Computed values

[DD-r²SCAN] diamond cubic Si (Fd-3m, no. 227), substitutional indium impurity neighboring an interstitial carbon atom, in its lowest form at each charge: lowest eigenvalue of the elastic dipole tensor in charge state -1, with the Fermi level at the VBM (positive for lattice expansion) = -1.1 eV, intermediate principal component of the defect elastic dipole in charge state -1, Fermi energy at the valence-band maximum, positive for a defect that expands the host = 11.5 eV, largest principal value of the elastic dipole tensor in charge state -1 with the Fermi level at the VBM (positive for lattice expansion) = 23.1 eV
[r2SCAN meta-GGA] In2O3 with an amorphous structure, O atom (bonded to 4 In; 3.48 Å from the defect) at interstitial H (charge -1; as H on metal; nearest metals In at 1.9 Å, In at 1.9 Å, In at 2.7 Å, In at 2.7 Å and In at 3.4 Å) (remark: such values missed their lab check; a learned potential made the glass; usually not the lowest form at this charge; includes a lasting rearrangement of the glass): ¹⁷O C_Q = -2.69 MHz, EFG asymmetry parameter η = 0.57
[r²SCAN+rVV10] α-cristobalite SiO2(101) with 4.9 Si-CH3 per nm², band of the Si-C stretch of CH3 bonded to Si (mixed with the motion of the slab's own bonds; 8 modes per cell), 1.6 nm² cell: ⟨d⟩ of the stretching bonds = 1.843 Å, Cartesian interatomic force constant along the bond = 16.5 eV/Å²
[HISS] O vacancy with 2 Al in place of 2 Hf beside it near the interface of monoclinic HfO2(001) on amorphous SiO2, 0.7 Å into the monoclinic HfO2 from interface 1 (remark: one site in one model; the same calculation in HSE06 missed its lab check): CTL (+2/0) relative to the m-HfO2 VBM = 1.82 eV, CTL (0/-2) relative to the m-HfO2 VBM = 6.07 eV
[CCSD(T)//ωB97X-D3(BJ)] the gas-phase ion-pair formation e⁻ + BMe(NH2)2 → B(NH2)2⁺ + CH3⁻ + e⁻ (remark: not checked against measurements): minimum energy thermochemically required for the reaction at 0 K = 10.23 eV
[rev-vdW-DF2] tetragonal Ni2B (I4/mcm, no. 140): shortest B-B interatomic distance = 2.127 Å, minimum B-Ni distance = 2.125 Å, shortest Ni-Ni interatomic distance = 2.373 Å
[ωB97M-V/SMD//B3LYP-D4 with no outer waters] aqueous conversion of [Cu(CH2N5)(OH)(H2O)3] (square pyramidal, doublet, ligand bound by 1 ring N) to [Cu(CH2N5)(OH)(H2O)2] (square planar, doublet, ligand bound by 1 ring N), balanced by liquid water; ligand, in any protonation state: 5-aminotetrazolate (remark: not checked against measurements): standard-state Gibbs free energy change (25 °C) = 2.7 kJ/mol
[harmonic transition-state theory on rev-vdW-DF2] AlF2* → AlF* + F* on Mo(110) (remark: this method missed its lab check on barriers): log10(k_1/s⁻¹), forward step, T = 200 °C = 7.6, log10(k_1/s⁻¹), forward step, T = 300 °C = 8.5, log10(k_1/s⁻¹), forward step, T = 400 °C = 9.1, log10 of the reverse rate constant in s⁻¹ at 300 °C, per site at unit coverages = 9.9
[DFT (PBEsol)] the Ni adatom on Ni/Si-terminated fluorite NiSi2(110), ideal cut (remark: the same calculation in r2SCAN missed its lab check on pure metals' adatoms; which defect holds an off-stoichiometry is unsure; a lower path may exist; this ideal face wouldn't be stable in equilibrium): sum of formation and migration energies for diffusion across [-110], stoichiometric composition at 300 °C = 2.59 eV
[B2GP-PLYP-D3(BJ)//ωB97X-D3(BJ)] gaseous TaCl2I, name: dichloroiodotantalum (remark: the singlet is spin-contaminated, so the true gap may differ much; a ground state's spin is unsure): ΔE(triplet → singlet) excluding zero-point energy = 0.07 eV
[ωB97X-D3(BJ)] gaseous Zr(NH2)(NMe2), name: amido(dimethylamido)zirconium (remark: a ground state's spin is unsure): ZPE = 2.884 eV
[r²SCAN on r²SCAN+rVV10 geometries] amorphous-phase Sc2O3, reaction Sc-O + H2O → Sc-OH + H-O of one molecule with one Sc-O bond, at one 2.11 Å bond picked for a low transition state and for a low product, with the attacked Sc bonded to 6 O, and the leaving O to 4 Sc at angles of 101°, 104° and 113° to the bond (remark: not checked against measurements; a learned potential made the glass; the search is unsure in glasses with a metal): encounter complex energy relative to the infinitely separated molecule and glass = -0.48 eV
[ωB97M-V//ωB97X-D3(BJ)] gas-phase dissociative ionization e⁻ + Al(iPr)2 → Al(iPr)⁺ + iPr + 2 e⁻ (remark: not checked against measurements): minimum energy thermochemically required for the reaction at 0 K = 8.48 eV
[LAK on r²SCAN geometries] InGaZnO4 with an amorphous structure, Ga atom (bonded to 4 O; to 5 O without the defect; 2.26 Å from the defect) at an O vacancy (charge +2; the missing O was bonded to 2 Ga and 1 Zn; nearest metals Zn at 1.6 Å, Ga at 2.3 Å, Ga at 2.3 Å, Ga at 2.6 Å and Ga at 3.2 Å) (remark: such values missed their lab check; a learned potential made the glass): C_Q (e²qQ/h) of ⁷¹Ga = 24.4 MHz
[scalar-relativistic r²SCAN] pair of neutral H and Na atoms in vacuum, lowest electronic state found, spin-unrestricted: difference between the numbers of majority- and minority-spin electrons at 0.05 Å = 0.00, difference between the numbers of majority- and minority-spin electrons at 0.07 Å = 0.00, difference between the numbers of majority- and minority-spin electrons at 0.1 Å = 0.00, difference between the numbers of majority- and minority-spin electrons at 0.125 Å = 0.00, difference between the numbers of majority- and minority-spin electrons at 0.15 Å = 0.00, difference between the numbers of majority- and minority-spin electrons at 0.2 Å = 0.00
[RPBE on r²SCAN+rVV10 geometries] single Pt atom on freestanding pristine monolayer GaSe (remark: the same calculation in r2SCAN+rVV10 missed its lab check): E_ads at the most favorable site, referenced to the isolated atom, positive for binding = 4.43 eV, transition-state energy relative to the isolated atom, for passage through the sheet = -2.36 eV
[r2SCAN meta-GGA] MnP-type NiSi, tin at the nickel position (remark: not checked against measurements): lowest eigenvalue of the elastic dipole tensor (positive for lattice expansion) = 14.7 eV, second-largest principal component of the elastic dipole tensor (positive if the defect expands the lattice) = 20.8 eV, highest principal component of the elastic dipole tensor, P_max (positive for expansion of the host) = 23.1 eV
[ωB97M-V//ωB97X-D3(BJ)] gas-phase dissociation 4-FC6H4NH2⁺ → C6H6N⁺ (SMILES Nc1cc[c]cc1) + F, parent molecule: 4-fluoroaniline (remark: not checked against measurements): E_diss at 0 K = 5.48 eV
[PBE0-D3(BJ)/SMD//B3LYP-D4] borosilicate glass B-O scission by HF (aqueous, cluster model B(OH)F-OSi(OH)3), 3 further explicit waters, etchant at 1 mol/L, an alternative to the lowest path found, associative path (remark: this method missed its lab check): Gibbs energy of activation at 25 °C taken as the largest increase from the reactants or any preceding minimum = 56.0 kJ/mol
[r²SCAN + transition-state theory] missing oxygen atom in amorphous In-Ga oxide with an In-to-Ga atomic ratio of 1:1, 180-atom sample no. 6 (remark: a learned potential made the glass; not checked against measurements): lg(D / cm² s⁻¹) at 100 °C, Fermi level at E_C, with trapping at charge 0 = -18.1, lg(D / cm² s⁻¹) at 200 °C, Fermi level at E_C, with trapping at charge 0 = -14.8, lg(D / cm² s⁻¹) at 300 °C, Fermi level at E_C, with trapping at charge 0 = -12.7, lg(D / cm² s⁻¹) at 400 °C, Fermi level at E_C, with trapping at charge 0 = -11.3
[transition-state theory on RPBE//r²SCAN+rVV10] hydroxylated wurtzite ZnO(0001) with 5.6×10¹⁴ cm⁻² bridging OH groups, reaction O-H* + Hf(NMe2)4 → O-Hf(NMe2)3* + HNMe2 (first ligand exchange), 1.08 nm² cell (remark: r2SCAN+rVV10 missed its lab check on barriers; the polar slab has an unscreened field): common logarithm of the rate constant in s⁻¹ for the adsorbed reactant to cross the barrier at 100 °C = 10.7, common logarithm of the rate constant in s⁻¹ for the adsorbed reactant to cross the barrier at 200 °C = 11.1, common logarithm of the rate constant in s⁻¹ for the adsorbed reactant to cross the barrier at 300 °C = 11.4, common logarithm of the rate constant in s⁻¹ for the adsorbed reactant to cross the barrier at 400 °C = 11.5
[PBEsol at r²SCAN's lattice] monoclinic ZrO2 (P2_1/c, no. 14), scandium at the zirconium position neighboring an interstitial hydrogen atom, charge 0, C1 symmetry, local vibrational mode: the 2nd highest of 3, a bend or wag of H across its bond to O: mode frequency (harmonic) = 946 cm^-1
[harmonic transition-state theory on rev-vdW-DF2] reaction CH3NH* → CH2NH* + H* on Si-terminated ZrSi2(021) (axes c < a < b) (remark: this method missed its lab check on barriers): log10(k_1/s⁻¹), forward step, T = 200 °C = -0.4, log10(k_1/s⁻¹), forward step, T = 300 °C = 1.9, log10(k_1/s⁻¹), forward step, T = 400 °C = 3.5, log10 of the reverse rate constant in s⁻¹ at 300 °C, per site at unit coverages = 5.8
[optB88-vdW//rev-vdW-DF2] CH3C(CH)CHC(CH2)CH3* → CH3C(C)CHC(CH2)CH3* + H* on Ru(0001) (remark: the same calculation in rev-vdW-DF2 missed its lab check): reaction barrier measured from the adsorbed reactant = 0.21 eV
[ωB97M-V/SMD//B3LYP-D4] second intermediate in the aqueous cleavage of the Sn-O bond of Sn(OH)3-OZn(OH)(H2O)2 (a cluster model of an oxide of In, Ga, Zn or Sn, such as IGZO or ITO) by HF with H3O⁺, 3 further explicit waters, etchant at 1 mol/L, its parts already together, a path on which the metal first binds the new group; at this point: with the bond whole and a new group other than water on the metal: Wiberg bond index of the Sn–O bond to the leaving group = 0.20, IAO partial charge of the central Sn = 1.98 e, intrinsic atomic orbital (IAO) charge of the departing oxygen = -0.78 e, WBI(Sn–F, new bond) = 0.47
[r²SCAN with half a core hole] amorphous In-Zn mixed oxide with a molar In-to-Zn ratio of 1:3, O atom (neighbours Zn at 2.08 Å (which has 5 O), Zn at 2.09 Å (5 O), In at 2.10 Å (5 O), In at 2.12 Å (5 O)), defect-free, quenched sample 2, 1 eV broadening, energy scale calibrated to ZnO's measured peak (remark: such values missed their lab check; a learned potential made the glass): O K-edge absorption threshold (taken at a cross-section of 0.25 Mb) = 530.85 eV, spectral centroid E_c of the oxygen K-edge absorption in the range 528 to 548 eV = 538.74 eV, O K-edge XAS peak position (1st of 2 peaks) = 533.2 eV, O K-edge NEXAFS peak energy (2nd peak out of 2) = 539.6 eV
[r²SCAN+rVV10] RuCpEt(CO)2 adsorbed on Si0.5Ge0.5(100)-(2×1), with one H on each dimer atom, coverage 0.82 per nm², intact (remark: one random arrangement of the alloy): surface deformation energy = 0.01 eV, adsorbate strain energy (distortion/interaction analysis) = 0.01 eV, interaction energy between the distorted adsorbate and distorted surface = -0.54 eV, nonlocal dispersion component of E_ads = -0.44 eV
[r2SCAN meta-GGA] B-Nb2O5, interstitial boron atom (remark: a lower state may be missing): number of unpaired electrons per defect of charge +3 = 0.0, number of unpaired electrons per defect of charge +2 = 1
[DFT (PBEsol)] rock salt-type AlN:Ga (33.3% of cations), stress-free, one quasi-random Al32Ga16N48 cell (remark: the same calculation in r2SCAN+rVV10 missed its lab check): energy relative to the wurtzite phase = 463.6 meV per formula unit
[r²SCAN+rVV10] ordinary In–O bond in the vicinity of the interface of amorphous Al2O3 on amorphous InGaZnO4, 2.0 Å into the amorphous InGaZnO4 from interface 1, total charge 0, reaction: In-O + H2 → In-H + H-O (remark: one path at one site in one model; the bonds that change differ from those named; not checked against measurements): ΔE_IS vs. neutral site + H2(g) = 0.10 eV, transition-state energy, E_TS, with the bare neutral site and H2 in the gas phase as the energy zero = 0.83 eV, formation energy of the final state from the neutral site and gas-phase H2 = -0.47 eV
[LC-ωPBE-D3(BJ)/SMD//B3LYP-D4] reaction of HF with GeH2(OH)(SnH3) in water to give GeH2F(OH) and SnH4, undissociated molecules at 1 mol/L in pure water, no explicit solvent (remark: checked against only a few measurements; the continuum hydrates HF too weakly): Gibbs free energy change for the reaction at 25 °C = -37.2 kJ/mol
[HSE06 on r²SCAN geometries] amorphous Ga-Zn oxide (Ga:Zn = 5:1), Ga atom (bonded to 4 O; 3.62 Å from the defect) at interstitial H (charge -1; as a hydroxyl; nearest metals Zn at 2.4 Å, Ga at 2.4 Å, Ga at 2.9 Å, Ga at 3.1 Å and Ga at 3.6 Å) (remark: such values missed their lab check; a learned potential made the glass; metals trap two of the electrons, and in HSE06 such forms are almost never as stable as charge +1; includes a lasting rearrangement of the glass): C_Q (e²qQ/h) of ⁷¹Ga = -14.2 MHz